First-principles data

At the hybrid DFT (HSE06) level, the H interstitial at the a-SiO2/a-InGaZnO4 interface, structural model 2 (amorphous InGaZnO4 layer, 0.8 Å away from interface 2, bonded to 1 oxygen when the charge is +1, and to 1 gallium and 1 indium when it is -1) (remark: one site in one model; shallow levels aren't counted) shows a stable charge state across the a-InGaZnO4 band gap of 1 e.
At the HISS level, missing O atom near the interface of amorphous HfO2 with amorphous InGaZnO4 (a-InGaZnO4 side, 0.9 Å from interface 2, local coordination 2 Ga + 1 Hf) (remark: one site in one model; shallow levels aren't counted; a nearby site is lower; a lower state of another sort isn't counted; a lower structure may be missing) shows a stable charge state across the a-InGaZnO4 band gap of 2 e.